Simulation summary

missing oxygen atom in amorphous In-Ga-Zn oxide with In, Ga and Zn in the atomic ratio 1:3:2 (structure 3, 168 atoms per cell) was studied in HSE06 (relaxed in HSE06) + transition-state theory with r2SCAN prefactors (remark: a learned potential made the glass; not checked against measurements), where its log D (base 10, D in cm²/s) at 100 °C with E$_F$ pinned at the CBM and trapping in the 0 charge state equals -27.0, its log D (base 10, D in cm²/s) at 200 °C with E$_F$ pinned at the CBM and trapping in the 0 charge state equals -21.5, its log D (base 10, D in cm²/s) at 300 °C with E$_F$ pinned at the CBM and trapping in the 0 charge state equals -18.0 and its log D (base 10, D in cm²/s) at 400 °C with E$_F$ pinned at the CBM and trapping in the 0 charge state equals -15.5.

Within r2SCAN + transition-state theory, oxygen vacancy in low-density amorphous InGaZnO$_4$ (5.24 g/cm³) (structure 1, 168 atoms per cell) (remark: a learned potential made the glass; not checked against measurements; corrected for the glass's own relaxation) is found to have a lg(D / cm² s⁻¹) at 100 °C for q = +2 of -18.8, a lg(D / cm² s⁻¹) at 200 °C for q = +2 of -15.2, a lg(D / cm² s⁻¹) at 300 °C for q = +2 of -13.0 and a lg(D / cm² s⁻¹) at 400 °C for q = +2 of -11.5.

Within HSE06 + transition-state theory with r2SCAN prefactors, interstitial H in amorphous Ga-Zn oxide (Ga:Zn = 1:1) (162-atom sample no. 1) (remark: a learned potential made the glass; the activation energy is too high, to judge by measurements) is found to have a lg(D / cm² s⁻¹) at 100 °C for q = +1 of -18.0, a lg(D / cm² s⁻¹) at 200 °C for q = +1 of -14.3, a lg(D / cm² s⁻¹) at 300 °C for q = +1 of -11.9 and a lg(D / cm² s⁻¹) at 400 °C for q = +1 of -10.2.